Computed values

1. gas-phase protolysis Ru(dmpd)2 + CH3OH → Ru(CH3O)(dmpd) + Hdmpd, Hdmpd: 2,4-dimethyl-1,3-pentadiene, dmpd: 2,4-dimethylpentadienyl: PW6B95-D3(BJ)//ωB97X-D3(BJ) (remark: the same calculation in ωB97M-V missed its lab check on activation energies; the saddle lies below the separated products) activation enthalpy ΔH‡ at 298 K for the singlet pathway from isolated reactants 68.7 kJ/mol
2. vapor-phase ligand metathesis of SnH3(CH3) with AlH3 giving SnH4 and AlH2(CH3): PW6B95-D3(BJ)//ωB97X-D3(BJ) (remark: not checked against measurements) activation enthalpy ΔH‡ at 298 K for the singlet pathway from isolated reactants 32.5 kJ/mol
3. vapor-phase ligand metathesis of BCl2CH3 with Al(CH3)3 giving BCl(CH3)2 and Al(CH3)2Cl: PW6B95-D3(BJ)//ωB97X-D3(BJ) (remark: not checked against measurements) activation enthalpy ΔH‡ at 298 K for the singlet pathway from isolated reactants -11.7 kJ/mol
4. gas-phase conversion of Nb(CH3)3Cl2 to Nb(SiH3)(CH3)2Cl2 via silylation by Si2H6 with release of SiH3CH3: PBE0-D3(BJ)//ωB97X-D3(BJ) (remark: not checked against measurements) activation enthalpy ΔH‡ at 298 K for the singlet pathway from isolated reactants 108.7 kJ/mol